## short-circuited TiN(111)/AlN(0001)/TiN(111) capacitor with a wurtzite film and Ti-terminated electrodes, 8 cation planes thick, rock-salt TiN strained to fit the film, abrupt single-domain model, with 2/3 N added for each outermost cation at its top interface, polarized away from the top interface
PBEsol on r2SCAN+rVV10 geometries results
remark: not checked against measurements; an electrode reconstructed
out-of-plane electric field E_film (negative if opposed to the polarization P): -3.3 MV/cm

## a shorted capacitor of polar (Pca21) ZrO2 (001) between SrO-ended SrVO3(001) electrodes, 8 cation planes thick, cubic perovskite SrVO3 strained to fit the film, abrupt single-domain model, polarization counted from cubic fluorite
LDA on r2SCAN+rVV10 geometries results
remark: not checked against measurements; the electrode is strained by up to 6.3%; sensitive to spin
out-of-plane electric field E_film (negative if opposed to the polarization P): 3.3 MV/cm

## a shorted capacitor of wurtzite AlN (0001) between Ag(001) electrodes, 8 cation planes thick, fcc Ag strained to fit the film, abrupt single-domain model
PBEsol on r2SCAN+rVV10 geometries results
remark: not checked against measurements; the electrode is strained by up to 7.0%; an electrode reconstructed
out-of-plane electric field E_film (negative if opposed to the polarization P): -7.9 MV/cm

## a shorted capacitor of tetragonal (P4mm) PbTiO3 (001) between RuO2-ended SrRuO3(001) electrodes, 17 cation planes thick, ending in PbO, cubic perovskite SrRuO3 strained to fit the film, abrupt single-domain model, with La in place of all the outermost cations at its top interface, polarized away from the top interface, reached by spontaneous reversal from the opposite polarity
LDA on r2SCAN+rVV10 geometries results
remark: not checked against measurements; sensitive to spin; carriers spilled into the film in r2SCAN+rVV10, so barriers and fields reflect a pinned band edge, not the interface
out-of-plane electric field E_film (negative if opposed to the polarization P): -1.8 MV/cm

## MFM capacitor at 0 V (ferroelectric: Pca21 Hf0.5Zr0.5O2 (111), both electrodes: Rh (111)), 6 cation planes thick, ordered alloy, fcc Rh strained to fit the film, abrupt single-domain model, polarization counted from cubic fluorite, with 1/2 F added for each outermost cation at its top interface, polarized toward the top interface
TASK on r2SCAN+rVV10 geometries results
remark: not checked against measurements; rough, as the potential in the film isn't linear; the film became distorted at an interface
out-of-plane electric field E_film (negative if opposed to the polarization P): 1.9 MV/cm

## short-circuited Mo(110)/wurtzite Al0.67Sc0.33N(0001)/Mo(110) capacitor, 8 cation planes thick, ordered alloy with zigzag chains of the rarer cation, at +1% biaxial strain, bcc Mo strained to fit the film, abrupt single-domain model
RPBE on r2SCAN+rVV10 geometries results
remark: not checked against measurements
out-of-plane electric field E_film (negative if opposed to the polarization P): 1.8 MV/cm

## a shorted capacitor of polar (Pca21) Hf0.5Zr0.5O2 (001) between Ti-ended TiN(111) electrodes, 8 cation planes thick, ordered alloy, rock-salt TiN strained to fit the film, abrupt single-domain model, polarization counted from cubic fluorite, with 1/2 O removed for each outermost cation at its top interface, polarized toward the top interface
LDA on r2SCAN+rVV10 geometries results
remark: not checked against measurements; the film became distorted at an interface
out-of-plane electric field E_film (negative if opposed to the polarization P): -2.7 MV/cm

## shorted metal/AlN/metal structure ((0001)-oriented wurtzite film, Ru(0001) electrodes), 8 cation planes thick, hcp Ru strained to fit the film, abrupt single-domain model, with 1/3 H added for each outermost cation at its top interface, polarized away from the top interface
RPBE on r2SCAN+rVV10 geometries results
remark: not checked against measurements; sensitive to the k-mesh
out-of-plane electric field E_film (negative if opposed to the polarization P): 0.8 MV/cm

## short-circuited WSi2(110)/ZrO2(001)/WSi2(110) capacitor with a ferroelectric Pca2_1 film, 8 cation planes thick, tetragonal WSi2 strained to fit the film, abrupt single-domain model, polarization counted from cubic fluorite
LDA on r2SCAN+rVV10 geometries results
remark: not checked against measurements; the electrode is strained by up to 7.2%
out-of-plane electric field E_film (negative if opposed to the polarization P): 5.7 MV/cm

## (001)-oriented polar orthorhombic Hf0.5Zr0.5O2 (space group Pca2_1) between short-circuited vanadium-terminated VN(111) electrodes, cation-ordered monodomain film of 8 cation layers, rocksalt VN electrodes strained to the film lattice, sharp interfaces, P relative to cubic fluorite
r2SCAN+rVV10 results
remark: not checked against measurements
out-of-plane electric field E_film (negative if opposed to the polarization P): 2.7 MV/cm

## (001)-oriented polar orthorhombic ZrO2 (space group Pca2_1) between short-circuited titanium-terminated TiN(111) electrodes, 8 cation planes thick, rock-salt TiN strained to fit the film, abrupt single-domain model, polarization counted from cubic fluorite, with 1/2 O removed and 1/2 N added for each outermost cation at its top interface, polarized toward the top interface
PBEsol on r2SCAN+rVV10 geometries results
remark: not checked against measurements; a band edge is near the Fermi level in r2SCAN+rVV10, so carriers may spill into the film
out-of-plane electric field E_film (negative if opposed to the polarization P): -3.0 MV/cm

## short-circuited Ta(111)/wurtzite Al0.86B0.14N(0001)/Ta(111) capacitor, d = 8 cation planes, chain-ordered alloy (zigzag chains of the minority cation), bcc Ta with in-plane lattice fixed to the film's, single domain
r2SCAN+rVV10 results
remark: not checked against measurements; an electrode reconstructed; an interface reacted
out-of-plane electric field E_film (negative if opposed to the polarization P): -2.2 MV/cm

## MFM capacitor at 0 V (ferroelectric: Pca21 Hf0.5Zr0.5O2 (111), both electrodes: Ir (111)), 6 cation planes thick, ordered alloy, fcc Ir strained to fit the film, abrupt single-domain model, polarization counted from cubic fluorite, with 1 O added for each outermost cation at its top interface, polarized toward the top interface
RPBE on r2SCAN+rVV10 geometries results
remark: not checked against measurements
out-of-plane electric field E_film (negative if opposed to the polarization P): 5.8 MV/cm

## metal–ferroelectric–metal stack (P4mm KNbO3 (001) film, TiN (001) electrodes, short-circuited), 17 cation planes thick, ending in KO, rock-salt TiN strained to fit the film, started as one domain, polarity named as it started
LDA on r2SCAN+rVV10 geometries results
remark: not checked against measurements; the electrode is strained by up to 6.0%; the film split into two opposed domains, so its polarization and field are only means; carriers spilled into the film in r2SCAN+rVV10, so barriers and fields reflect a pinned band edge, not the interface; rough, as the potential in the film isn't linear
out-of-plane electric field E_film (negative if opposed to the polarization P): 0.0 MV/cm

## metal–ferroelectric–metal stack (P4mm PbZr0.5Ti0.5O3 (001) film, TiC (001) electrodes, short-circuited), 17 cation planes thick, ending in (Zr,Ti)O2, ordered alloy, rock-salt TiC strained to fit the film, abrupt single-domain model
LDA on r2SCAN+rVV10 geometries results
remark: not checked against measurements; the electrode is strained by up to 7.7%; carriers spilled into the film in r2SCAN+rVV10, so barriers and fields reflect a pinned band edge, not the interface
out-of-plane electric field E_film (negative if opposed to the polarization P): -3.1 MV/cm

## a shorted capacitor of polar (Pca21) Hf0.5Zr0.5O2 (111) between Ru(0001) electrodes, 6 cation planes thick, ordered alloy, hcp Ru strained to fit the film, abrupt single-domain model, polarization counted from cubic fluorite, with Sn in place of all the outermost cations at its top interface, polarized away from the top interface
LDA on r2SCAN+rVV10 geometries results
remark: not checked against measurements; the film became distorted at an interface
out-of-plane electric field E_film (negative if opposed to the polarization P): -2.6 MV/cm

## polar o-phase (Pca21) Hf0.5Zr0.5O2 (001) layer between two grounded Si-terminated CoSi2 (001) contacts, 8 cation planes thick, ordered alloy, fluorite-type CoSi2 strained to fit the film, abrupt single-domain model, polarization counted from cubic fluorite, with 1/2 O removed and 1/2 N added for each outermost cation at its top interface, polarized away from the top interface
r2SCAN+rVV10 results
remark: not checked against measurements; the electrode is strained by up to 5.1%
out-of-plane electric field E_film (negative if opposed to the polarization P): 0.0 MV/cm

## ferroelectric Pca2_1 Hf0.5Zr0.5O2(001) film sandwiched between Mo(110) electrodes under short-circuit conditions, 8 cation planes thick, ordered alloy, bcc Mo strained to fit the film, abrupt single-domain model, polarization counted from cubic fluorite, with Zn in place of all the outermost cations and 1 O removed for each outermost cation at its top interface, polarized toward the top interface
PBEsol on r2SCAN+rVV10 geometries results
remark: not checked against measurements; the film became distorted at an interface
out-of-plane electric field E_film (negative if opposed to the polarization P): 0.4 MV/cm

## a shorted capacitor of tetragonal (P42/nmc) ZrO2 (100) between O-ended RuO2(100) electrodes, 8 cation planes thick, clamped to the polar phase's lattice, pseudocubic indices, fourfold axis in the plane along the polar phase's long axis, rutile RuO2 strained to fit the film, single domain
LDA on r2SCAN+rVV10 geometries results
remark: not checked against measurements; an electrode reconstructed; an interface reacted; sensitive to spin
magnitude of the out-of-plane electric field in the film: 0.1 MV/cm

## (0001)-oriented wurtzite ZnO between short-circuited (110)-oriented RuAl electrodes, 8 cation layers thick, CsCl-type RuAl strained to match the film, abrupt interfaces, single domain
LDA on r2SCAN+rVV10 geometries results
remark: not checked against measurements; the electrode is strained by up to 6.2%; an electrode reconstructed; carriers spilled into the film in r2SCAN+rVV10, so barriers and fields reflect a pinned band edge, not the interface
out-of-plane electric field E_film (negative if opposed to the polarization P): 5.5 MV/cm

## Hf0.5Zr0.5O2(100) thin-film capacitor (tetragonal P42/nmc phase, Pt(110) electrodes, short-circuited), 8 cation planes thick, ordered alloy, clamped to the polar phase's lattice, pseudocubic indices, fourfold axis in the plane along the polar phase's long axis, fcc Pt strained to fit the film, abrupt single-domain model
TASK on r2SCAN+rVV10 geometries results
remark: not checked against measurements; the electrode is strained by up to 5.7%; an electrode reconstructed
magnitude of the out-of-plane electric field in the film: 0.2 MV/cm

## short-circuited TaN(111)/Al0.86B0.14N(0001)/TaN(111) capacitor with a wurtzite film and Ta-terminated electrodes, film thickness 8 cation layers, ordered zigzag chains of the minor cation, B1-TaN constrained to the film's in-plane lattice, one domain
RPBE on r2SCAN+rVV10 geometries results
remark: not checked against measurements; an interface reacted
out-of-plane electric field E_film (negative if opposed to the polarization P): 0.6 MV/cm

## a shorted capacitor of wurtzite Al0.86Sc0.14N (0001) between WSi2(110) electrodes, 8 cation planes thick, ordered alloy with zigzag chains of the rarer cation, tetragonal WSi2 strained to fit the film, abrupt single-domain model
TASK on r2SCAN+rVV10 geometries results
remark: not checked against measurements; the electrode is strained by up to 7.7%; an electrode reconstructed
out-of-plane electric field E_film (negative if opposed to the polarization P): 2.5 MV/cm

## (001)-oriented polar orthorhombic HfO2 (space group Pca2_1) between short-circuited titanium-terminated TiN(111) electrodes, 8 cation layers, rock-salt TiN strained to match the film, abrupt interfaces, single domain, polarization referenced to cubic fluorite
r2SCAN+rVV10 results
remark: not checked against measurements
out-of-plane electric field E_film (negative if opposed to the polarization P): 0.7 MV/cm

## T-phase (P4mm) PbZr0.5Ti0.5O3 (001) layer between two grounded Al (001) contacts, 16 cation planes thick, ending in (Zr,Ti)O2 below and PbO above, ordered alloy, fcc Al strained to fit the film, abrupt single-domain model, polarized toward the top interface
TASK on r2SCAN+rVV10 geometries results
remark: not checked against measurements; an electrode reconstructed; carriers spilled into the film in r2SCAN+rVV10, so barriers and fields reflect a pinned band edge, not the interface
out-of-plane electric field E_film (negative if opposed to the polarization P): 3.9 MV/cm

## shorted capacitor of wurtzite Al0.67Sc0.33N (0001) on Pt(111) and under Ti(0001), 8 cation planes thick, ordered alloy with zigzag chains of the rarer cation, fcc Pt and hcp Ti strained to fit the film, single domain, polarized away from the top interface
TASK on r2SCAN+rVV10 geometries results
remark: not checked against measurements; an electrode reconstructed; an interface reacted
out-of-plane electric field E_film (negative if opposed to the polarization P): 7.8 MV/cm

## (001)-oriented polar orthorhombic Hf0.5Zr0.5O2 (space group Pca2_1) between short-circuited oxygen-terminated IrO2(100) electrodes, 8 cation planes thick, ordered alloy, rutile IrO2 strained to fit the film, abrupt single-domain model, polarization counted from cubic fluorite, with 1/2 O removed for each outermost cation at its top interface, polarized toward the top interface
RPBE on r2SCAN+rVV10 geometries results
remark: not checked against measurements; an electrode reconstructed; the film became distorted at an interface
out-of-plane electric field E_film (negative if opposed to the polarization P): -9.7 MV/cm

## short-circuited Pt(111)/wurtzite AlN(0001)/Pt(111) capacitor, 8 cation planes thick, fcc Pt strained to fit the film, abrupt single-domain model, with 2/3 N added for each outermost cation at its top interface, polarized toward the top interface
PBEsol on r2SCAN+rVV10 geometries results
remark: not checked against measurements; an electrode reconstructed
out-of-plane electric field E_film (negative if opposed to the polarization P): -1.2 MV/cm

## a shorted capacitor of tetragonal (P4mm) KNbO3 (001) between Rh(001) electrodes, 16 cation planes thick, ending in NbO2 below and KO above, fcc Rh strained to fit the film, abrupt single-domain model, polarized toward the top interface, reached by spontaneous reversal from the opposite polarity
LDA on r2SCAN+rVV10 geometries results
remark: not checked against measurements; a band edge is near the Fermi level in r2SCAN+rVV10, so carriers may spill into the film
out-of-plane electric field E_film (negative if opposed to the polarization P): -0.4 MV/cm

## T-phase (P4mm) BaTiO3 (001) layer between two grounded Pt (001) contacts, 17 cation planes, terminated by BaO, fcc Pt lattice-matched to the film, abrupt interfaces, single-domain polarization, all outermost cations at the top interface substituted by Pb, downward polarization (away from the top)
LDA on r2SCAN+rVV10 geometries results
remark: not checked against measurements
out-of-plane electric field E_film (negative if opposed to the polarization P): 0.7 MV/cm

## (001)-oriented polar orthorhombic HfO2 (space group Pca2_1) between short-circuited nitrogen-terminated VN(111) electrodes, 8 cation layers, rock-salt VN strained to match the film, abrupt interfaces, single domain, polarization referenced to cubic fluorite
PBEsol on r2SCAN+rVV10 geometries results
remark: not checked against measurements; an electrode reconstructed
out-of-plane electric field E_film (negative if opposed to the polarization P): 11.2 MV/cm

## short-circuited RuAl(110)/Hf0.5Zr0.5O2(001)/RuAl(110) capacitor with a ferroelectric Pca2_1 film, 8 cation planes thick, ordered alloy, CsCl-type RuAl strained to fit the film, abrupt single-domain model, polarization counted from cubic fluorite, with 1/2 O removed and 1/2 N added for each outermost cation at its top interface, polarized away from the top interface
LDA on r2SCAN+rVV10 geometries results
remark: not checked against measurements
out-of-plane electric field E_film (negative if opposed to the polarization P): 0.1 MV/cm